Computed values

With HSE06 on r2SCAN geometries, we obtain for a Ga atom (bonded to 4 O; 3.91 Å from the defect) at an O vacancy (charge +2; the missing O was bonded to 1 Ga and 2 Zn; nearest metals Zn at 2.1 Å, Zn at 3.1 Å, Zn at 3.3 Å, Zn at 3.4 Å and In at 3.4 Å) in amorphous InGaZnO4 with a low mass density of 5.24 g cm⁻³ (remark: such values missed their lab check; a learned potential made the glass; includes a lasting rearrangement of the glass) a ⁷¹Ga C_Q of 24.9 MHz.